Within WC, Mg3ZnSe4 (P3m1) is found to have a V/N of 25.7 A^3/atom.